Calculated properties

| formula | symmetry | case | theory | density of states within about 0.4 eV of the Fermi level [states/eV per atom] |
|---|---|---|---|---|
| Ti2 V5 W5 | #156 | substitutional Hf impurity at the vanadium site (next to 2 Ti, 3 V and 9 W), 1 of 15 replaced | hybrid DFT (HSE06) | 0.867 |
| As3 B2 In3 P2 | #8 | substitutional Si impurity at the As site (next to 1 B), 1 of 9 replaced | DFT (r2SCAN) | 0.083 |